We ran r²SCAN with spin–orbit coupling on electrons in K2MoO2S2 in C2/c and found that its Seebeck coefficient at 600 K (doping 1e+18 per cm³) is -686 μV/K, its Seebeck coefficient at 600 K (doping 1e+19 per cm³) is -487 μV/K, its Seebeck coefficient at 600 K (doping 1e+20 per cm³) is -289 μV/K and its Seebeck coefficient at 600 K (doping 1e+21 per cm³) is -95 μV/K.
When Zn<sub>3</sub>Se<sub>2</sub>S in #9 is calculated with DFT (r2SCAN), the largest Pockels coefficient is 2.56 pm/V, the largest n3r is 38.4 pm/V and the largest n3r over the permittivity along the field is 4.18 pm/V.